Computed values

r2SCAN with HSE06 band edges gives $\mathrm{Vac_{N}}$ in tetragonal Ca$_2$GeSiN$_4$ (I$\bar{4}$, no. 82) (reservoirs: phases into which the host would decompose) (remark: further charges may be stable) a formation energy with Fermi level in mid gap of 2.33 eV. r2SCAN with HSE06 band edges predicts that $\mathrm{H_{i}}$ in clinopyroxene CaMgGe$_2$O$_6$ (Δμ at the growth limit of lowest defect ΔH$_f$) has a formation energy with Fermi level in mid gap of 0.45 eV.